We ran AM05+SOC on hexagonal close-packed Ir (+1% biaxial strain in the (0001) plane) (remark: doubtful) and found that its Fermi-surface average of v_F is 4.628 10⁵ m/s.
When Ag2InSn (P-6m2) (-0.75% uniaxial strain along [0001]) is calculated with PBEsol (remark: doubtful), the Fermi-surface average of v_F is 9.441 10⁵ m/s.
When Ag2CuSn (P3m1) (at 2.5 GPa) is calculated with PBE (remark: doubtful), the Fermi-surface average of v_F is 9.741 10⁵ m/s.
When CdPbBi2 (P-4m2) is calculated with PBEsol, the Fermi-surface average of v_F is 6.235 10⁵ m/s.
We ran r2SCAN+rVV10 on L11 NiCu (at 4.5 GPa) and found that its Fermi-surface average of v_F is 3.811 10⁵ m/s.
When GdZn2 (P6/mmm) (at 3 GPa) is calculated with r2SCAN, the Fermi-surface average of v_F is 4.738 10⁵ m/s, the degree of spin polarisation around E_F is 14.67 % and the largest local spin magnetic moment μ_spin is 6.962 μB.
When body-centered cubic Ag is calculated with PBEsol, the Fermi-surface average of v_F is 13.53 10⁵ m/s.
We ran optB86b-vdW on In2SbBi (P4mm) (at 1.5 GPa) (remark: doubtful) and found that its Fermi-surface average of v_F is 6.708 10⁵ m/s.
We ran PBEsol on La3Sn (Pm-3m) (remark: doubtful) and found that its Fermi-surface average of v_F is 3.216 10⁵ m/s.
When PdPt2 (P-3m1) is calculated with PBEsol, the Fermi-surface average of v_F is 3.558 10⁵ m/s.
When SbZn3 (Pm-3m) (on the lattice of TiZn3) is calculated with r2SCAN+rVV10 (remark: doubtful), the Fermi-surface average of v_F is 13.36 10⁵ m/s.
When IrAg3 (Pmm2) is calculated with r2SCAN (remark: doubtful), the Fermi-surface average of v_F is 5.455 10⁵ m/s.